DFT results

1. Fe3InN [Pm-3m], (111) surface: DFT (r2SCAN) vacuum work function 4.64 eV